crystal; space group; case; functional; remark; result
beta-BeH2O2; -; arsenic atom occupying an oxygen lattice site (site 2 of 2), 1 out of 16; r2SCAN+D3(BJ)-ATM; -; computed gap between filled and empty levels 1.301 eV
monoclinic Bi5Sb3S12; Pm; -; MS1; doubtful: it includes the strain energy of another functional's geometry; energy of formation -0.2 eV/atom
tetragonal Cd3BeTe4; I-42m; -; DFT (r2SCAN); -; "lattice constant a 6.337 Å; lattice constant c 12.59 Å; density 5.629 g/cm³; mean distance to the nearest neighbour 2.610 Å; mean distance from Cd to its 4 nearest neighbours 2.836 Å"
trigonal Sb4Te3SeBr4; P3m1; -; rVV10; -; "elastic constant C44 13.37 GPa; highest zone-centre vibration of the computed cell 184.2 cm⁻¹; energy of mixing from SbTeBr and SbSeBr in the P3m1 structure 3.139 meV/atom; Poisson's ratio (Hill average) 0.277"